First-principles data

LaVO₄ (lanthanum orthovanadate) (space group I4₁/a); AM05; formation energy: -3.15 eV/atom
Pd₂Sr₂TeSeO₁₂ (space group C2); r2SCAN; formation energy: -1.41 eV/atom
rock-salt SnSe (space group Fm-3m); HSE06 (remark: doubtful: it includes the strain energy of another functional's geometry); formation energy: -0.40 eV/atom [expt.: SnSe (SOL-B): formation enthalpy -22.6 kcal/mol, or -0.49 eV/atom (298 K)]
Ga₄P₃F₃ (space group Cm); SevenNet-0 (machine-learned potential); formation energy: -1.14 eV/atom
Hg₄GeSTe₄ (space group I4mm); PBEsol; formation energy: -0.08 eV/atom
Cu₂PtCo₃ (space group Amm2); AM05 (remark: doubtful: it includes the strain energy of another functional's geometry); formation energy: 0.07 eV/atom
Rh7Al (space group Fm-3m); TPSS (remark: doubtful: it includes the strain energy of another functional's geometry); formation energy: -0.27 eV/atom
Co2B (space group I4/mcm); PBEsol; formation energy: -0.31 eV/atom
PbGeAs₂ (space group I-42d); OFR2; formation energy: 0.08 eV/atom
Cu₆Ni (space group R-3); WC; formation energy: 0.00 eV/atom
SnCoMnTi (space group F-43m); LDA; formation energy: -0.32 eV/atom
SnRhU (space group P-62m); HSE06 (remark: doubtful: it includes the strain energy of another functional's geometry); formation energy: -1.00 eV/atom
AgZr₄ (space group C2/m); r2SCAN; formation energy: 0.00 eV/atom
InTi₃ (space group Cmcm); BEEF-vdW (remark: doubtful: it includes the strain energy of another functional's geometry); formation energy: -0.10 eV/atom
Al₃IrCu₂ (space group P4/mmm); LDA (remark: doubtful: it includes the strain energy of another functional's geometry); formation energy: -0.44 eV/atom
In₂AgPt₃ (space group P4/mmm); LDA; formation energy: -0.27 eV/atom
AuTi₃ (space group P4/mmm); PBEsol; formation energy: -0.26 eV/atom
Sn₂SrRb₂Se₄ (space group C2/m); r2SCAN; formation energy: -1.23 eV/atom
C₃₈H₅₂N₂Se₂ (space group P-1); r2SCAN+D3(BJ) (remark: doubtful: the cell isn't fully relaxed); formation energy: -0.12 eV/atom
ZnCdAu₂ (space group I4/mmm); MS1 (remark: doubtful: it relaxed to a cell whose proportions differ from the given one's by over 8%); formation energy: -0.17 eV/atom
Au₇PdCu (space group P-31m); LDA (remark: doubtful: it includes the strain energy of another functional's geometry); formation energy: 0.02 eV/atom
Al₂CoIr₂FeTa₂ (space group P-4m2); HSE06 (remark: doubtful); formation energy: -0.77 eV/atom
Cd₅TaSc₄ (space group P4/mmm); r2SCAN; formation energy: -0.14 eV/atom
FeSi₂C₆P₆ (space group P-31m); rVV10; formation energy: 1.03 eV/atom
MgHfBi (space group P4/nmm); HSE06 (remark: doubtful: it includes the strain energy of another functional's geometry); formation energy: -0.33 eV/atom
TiBrI₂ (space group Ama2); r2SCAN (remark: doubtful: it includes the strain energy of another functional's geometry); formation energy: -1.27 eV/atom
CaZrSe₃ (calcium zirconium selenide) (space group Pnma); PET-OMAD-S (machine-learned potential); formation energy: -1.57 eV/atom
PtZr₃S₈ (space group P-3m1); MACE-MPA-0 (machine-learned potential) (remark: doubtful: it includes the strain energy of another functional's geometry); formation energy: -1.21 eV/atom
Zn₂LaGeSb (space group P4/nmm); r2SCAN; formation energy: -0.45 eV/atom
W₄GeC₂As (space group P-6m2); HSE06; formation energy: 0.21 eV/atom
Mg3ZnSeS2Te (space group Fmm2); PET-OMat-S (machine-learned potential); formation energy: -1.09 eV/atom
Y₃CaLi₂S₆ (space group C2/m); r2SCAN-L; formation energy: -2.14 eV/atom